Computed values

## CaFeBi2O6 [R3]
PET-OMat-S (machine-learned potential) results
stiffness matrix element C44: 54.03 GPa
ν (Hill average): 0.307
longitudinal sound velocity vl (polycrystalline): 4.923 km/s
transverse acoustic velocity vT in polycrystalline form: 2.596 km/s
ΘD (elastic): 355.1 K

## CoPd3Ni4 [P4/mmm]
EAM (force field) results
stiffness matrix element C44: 80.28 GPa
ν (Hill average): 0.350
longitudinal sound velocity vl (polycrystalline): 4.686 km/s
transverse acoustic velocity vT in polycrystalline form: 2.248 km/s
ΘD (elastic): 323.2 K

## Ag2Bi2O2SSe [P4mm]
SevenNet-l3i5+D3(BJ) (machine-learned potential) results
stiffness matrix element C44: 19.57 GPa
ν (Hill average): 0.363
longitudinal sound velocity vl (polycrystalline): 3.777 km/s
transverse acoustic velocity vT in polycrystalline form: 1.753 km/s
ΘD (elastic): 224.0 K

## BaW2O6 [P-31m]
PET-OMAD-S (machine-learned potential) results
stiffness matrix element C44: 26.73 GPa
ν (Hill average): 0.375
longitudinal sound velocity vl (polycrystalline): 3.900 km/s
transverse acoustic velocity vT in polycrystalline form: 1.746 km/s
ΘD (elastic): 236.9 K

## trigonal RbPtO₆I [No. 149], on the lattice of KPtO6I
MACE-MPA-0 (machine-learned potential) results
stiffness matrix element C44: 17.24 GPa
ν (Hill average): 0.316
longitudinal sound velocity vl (polycrystalline): 3.963 km/s
transverse acoustic velocity vT in polycrystalline form: 2.056 km/s
ΘD (elastic): 270.7 K

## tetragonal BaAgGa₃ [No. 107]
PET-OMat-S (machine-learned potential) results
stiffness matrix element C44: 27.03 GPa
ν (Hill average): 0.277
longitudinal sound velocity vl (polycrystalline): 3.425 km/s
transverse acoustic velocity vT in polycrystalline form: 1.904 km/s
ΘD (elastic): 219.2 K

## tetragonal Sr₂Rh₂GeSi [No. 99]
PET-OMat-S (machine-learned potential) results
stiffness matrix element C44: 34.24 GPa
ν (Hill average): 0.221
longitudinal sound velocity vl (polycrystalline): 4.402 km/s
transverse acoustic velocity vT in polycrystalline form: 2.635 km/s
ΘD (elastic): 297.1 K

## tetragonal CsKCa₂P₂ [No. 99]
PET-OMat-S (machine-learned potential) results
stiffness matrix element C44: 2.48 GPa
ν (Hill average): 0.344

## tetragonal MgAu₈ [No. 139]
EAM (force field) results
stiffness matrix element C44: 42.55 GPa
ν (Hill average): 0.413
longitudinal sound velocity vl (polycrystalline): 3.214 km/s
transverse acoustic velocity vT in polycrystalline form: 1.237 km/s
ΘD (elastic): 161.5 K

## trigonal ErCu₂As₂ [No. 164]
MACE-MPA-0 (machine-learned potential) results
stiffness matrix element C44: 18.65 GPa
ν (Hill average): 0.351
longitudinal sound velocity vl (polycrystalline): 4.197 km/s
transverse acoustic velocity vT in polycrystalline form: 2.009 km/s
ΘD (elastic): 254.4 K

## trigonal In₄Pb [No. 164]
MACE-MPA-0 (machine-learned potential) results
stiffness matrix element C44: 3.67 GPa
ν (Hill average): 0.431
longitudinal sound velocity vl (polycrystalline): 2.213 km/s
transverse acoustic velocity vT in polycrystalline form: 0.772 km/s
ΘD (elastic): 85.61 K

## tetragonal Sc₅Ag₄Cd [No. 123]
PET-OMat-S (machine-learned potential) results
stiffness matrix element C44: 42.71 GPa
ν (Hill average): 0.341
longitudinal sound velocity vl (polycrystalline): 4.212 km/s
transverse acoustic velocity vT in polycrystalline form: 2.071 km/s
ΘD (elastic): 252.2 K

## B3Al5As3P5 [R3m]
PET-MAD-S 1.6 (machine-learned potential) results
stiffness matrix element C44: 52.89 GPa
ν (Hill average): 0.236
Vickers hardness HV from an empirical formula: 8.977 GPa
longitudinal sound velocity vl (polycrystalline): 7.374 km/s
transverse acoustic velocity vT in polycrystalline form: 4.337 km/s
ΘD (elastic): 546.5 K

## tetragonal NbCu₂ [No. 139]
MACE-MPA-0 (machine-learned potential) results
stiffness matrix element C44: 94.87 GPa
ν (Hill average): 0.347
longitudinal sound velocity vl (polycrystalline): 4.875 km/s
transverse acoustic velocity vT in polycrystalline form: 2.361 km/s
ΘD (elastic): 326.9 K

## tetragonal CaIn₂Sb [No. 123], on the lattice of CaIn2Bi
PET-MAD-S 1.6 (machine-learned potential) results
stiffness matrix element C44: 12.58 GPa
ν (Hill average): 0.308
longitudinal sound velocity vl (polycrystalline): 3.068 km/s
transverse acoustic velocity vT in polycrystalline form: 1.615 km/s
ΘD (elastic): 177.1 K

## tetragonal Fe₄CoPd₂Ni [No. 139]
EAM (force field) results
stiffness matrix element C44: 80.06 GPa
ν (Hill average): 0.356
longitudinal sound velocity vl (polycrystalline): 4.863 km/s
transverse acoustic velocity vT in polycrystalline form: 2.301 km/s
ΘD (elastic): 332.2 K

## rhombohedral Ga₅NP₂As₂ [No. 160]
PET-OMAD-S (machine-learned potential) results
stiffness matrix element C44: 37.10 GPa
ν (Hill average): 0.286
Vickers hardness HV from an empirical formula: 6.032 GPa
longitudinal sound velocity vl (polycrystalline): 5.193 km/s
transverse acoustic velocity vT in polycrystalline form: 2.841 km/s
ΘD (elastic): 351.8 K

## trigonal In₅AlP₃Sb₃ [No. 156]
SevenNet-0 (machine-learned potential) results
stiffness matrix element C44: 10.99 GPa
ν (Hill average): 0.353
Vickers hardness HV from an empirical formula: 2.073 GPa
longitudinal sound velocity vl (polycrystalline): 3.532 km/s
transverse acoustic velocity vT in polycrystalline form: 1.686 km/s
ΘD (elastic): 181.0 K

## rhombohedral CsFeF₆ [No. 166]
SevenNet-0 (machine-learned potential) results
stiffness matrix element C44: 0.96 GPa
ν (Hill average): 0.384
longitudinal sound velocity vl (polycrystalline): 1.925 km/s
transverse acoustic velocity vT in polycrystalline form: 0.834 km/s
ΘD (elastic): 106.8 K

## KAlSnPbO6 [R3]
MACE-MPA-0 (machine-learned potential) results
stiffness matrix element C44: 50.40 GPa
ν (Hill average): 0.285
longitudinal sound velocity vl (polycrystalline): 5.564 km/s
transverse acoustic velocity vT in polycrystalline form: 3.053 km/s
ΘD (elastic): 428.1 K

## rhombohedral Y₅Sc₃Sb₆As₂ [No. 166]
PET-OMAD-S+D3(BJ) (machine-learned potential) results
stiffness matrix element C44: 66.53 GPa
ν (Hill average): 0.258
longitudinal sound velocity vl (polycrystalline): 4.556 km/s
transverse acoustic velocity vT in polycrystalline form: 2.604 km/s
ΘD (elastic): 295.1 K

## rhombohedral Na₂InBiCl₆ [No. 146]
PET-OMat-S (machine-learned potential) results
stiffness matrix element C44: 6.69 GPa
ν (Hill average): 0.346
longitudinal sound velocity vl (polycrystalline): 2.792 km/s
transverse acoustic velocity vT in polycrystalline form: 1.354 km/s
ΘD (elastic): 145.0 K

## cubic carbon diselenide [No. 205]
HSE06+D3 results
stiffness matrix element C44: 2.05 GPa
ν (Hill average): 0.279

## Sc4CPb2 [I4/mmm]
r2SCAN results
stiffness matrix element C44: 30.58 GPa
ν (Hill average): 0.239
longitudinal sound velocity vl (polycrystalline): 4.688 km/s
transverse acoustic velocity vT in polycrystalline form: 2.744 km/s
ΘD (elastic): 325.3 K